DFT results

| Formula | Symmetry | System | Functional | Remark | Result |
|---|---|---|---|---|---|
| MoSi2 | I4/mmm | cleavage through a sheet of Se on Si sites in the (001) plane, C11b structure, 2.44 Se per nm² or 1 per 4 primitive cells of the plane, neutral cell, cut between atomic planes 1.33 Å apart, with Si outermost on both sides, with Se on the relaxed surface after cleaving | r2SCAN | - | work function Φ (of the face with Se) 4.5 eV |
| SiH4 adsorbed on Si-terminated NbSi2(10-12) precovered with 7.8 CH3O per nm² | - | 1.53 nm² cell | optB88-vdW//rev-vdW-DF2 | the same calculation in rev-vdW-DF2 missed its lab check on clean surfaces; the surface itself rearranges; an adsorbed state may be short-lived; it may split as it lands; it binds differently on the clean surface | weakening of adsorption relative to the clean surface (positive if weaker) 0.43 eV |